First-principles data

formula & symmetry & system & method & remark & result \\
\hline
MnFe2Ni & P4mm & Cu substituting for Ni, 1 in 9 & BEEF-vdW & doubtful: the cells may be in different spin or electronic states, so their differences needn't come from the stated change & DOS within ~0.4 eV of EF 1.255 states/eV per atom; degree of spin polarisation around EF 2.12 %; net spin magnetic moment per cell 31.93 Bohr magnetons; highest spin magnetic moment among all atomic sites 2.171 Bohr magnetons \\
Pt4Co3Fe & I4/mmm, No. 139 & - & PBEsol & - & DOS within ~0.4 eV of EF 1.050 states/eV per atom; degree of spin polarisation around EF -49.98 %; highest spin magnetic moment among all atomic sites 3.021 Bohr magnetons \\